First-principles data

[r²SCAN] Al6Ga2Co [P-62m]: shear modulus = 44 GPa, E = 113 GPa
[r²SCAN] BaZnCO3F2 [P6_3/m]: shear modulus = 35 GPa, E = 90 GPa
[r²SCAN] Ga7Sr8 [P2_13]: shear modulus = 21 GPa, E = 52 GPa
[r2SCAN+rVV10] Li3Hg3Sn [R3m]: shear modulus = 14 GPa, E = 37 GPa